First-principles data

compound & space group & method & result \\
\hline
Y3Ru intermetallic & Cmcm & DFT (r2SCAN) & bulk modulus 54 GPa \\
YSc2Ga4 intermetallic & I4/mmm & DFT (r2SCAN) & worst-axis ρ_0λ 13.5 ×10⁻¹⁶ Ω m² \\
RhPd2Zn3Ga3 intermetallic & P-62m & DFT (r2SCAN) & V_zz at the Zn nucleus 2.34 ×10²¹ V/m²; EFG asymmetry (Zn) 0.84; unsigned quadrupole coupling constant (QCC) of Zn 6.90 MHz; position of the highest-frequency peak in the zinc NQR spectrum 1.87 MHz; V_zz at the Ga nucleus -7.09 ×10²¹ V/m²; EFG asymmetry (Ga) 0.38 \\
SrYAu2Ge2 & P-3m1 & DFT (r2SCAN) & lightness (L*) 76; color coordinate a* -4; b* 16; C* 17 \\
La3Rh4Al2 intermetallic & C2/m & DFT (r2SCAN) & plasma frequency 3.21 eV; root mean square (RMS) electron velocity on the Fermi surface 3.98 ×10⁵ m/s; product of electrical resistivity ρ and carrier mean free path λ 20.2 ×10⁻¹⁶ Ω m²; ħω_p,min 2.57 eV; max. plasma freq. 3.94 eV; ρλ along the most favorable axis 15.3 ×10⁻¹⁶ Ω m² \\
NaInGe & F-43m & DFT (r2SCAN) & ε_2 at 0.5 eV excluding the intraband (Drude) term 6.3; ε_2 at 0.75 eV excluding the intraband (Drude) term 8.5; ε_2 at 1 eV excluding the intraband (Drude) term 19; ε_2 at 1.25 eV excluding the intraband (Drude) term 26; ε_2 at 1.5 eV excluding the intraband (Drude) term 20; ε_2 at 2 eV excluding the intraband (Drude) term 13 \\
sodium strontium protactinium fluoride Na2SrPaF8 & I-4m2 & DFT (r2SCAN) & number of 6d electrons per protactinium atom in filled states 1.1; VBM-referenced center of mass of the occupied Pa 6d partial DOS -7.57 eV; number of 5f electrons per protactinium atom in filled states 1.6; VBM-referenced center of mass of the occupied Pa 5f partial DOS -2.62 eV; number of 2p electrons per fluorine atom in filled states 5.6; VBM-referenced center of mass of the occupied F 2p partial DOS -6.53 eV \\
potassium neptunium tin chloride K2NpSnCl8 & P2/m & r2SCAN+U & mean Bader effective charge Q_B of K 0.87 e; mean Bader effective charge Q_B of Np 2.37 e; mean Bader effective charge Q_B of Sn 1.39 e; mean Bader effective charge Q_B of Cl -0.69 e \\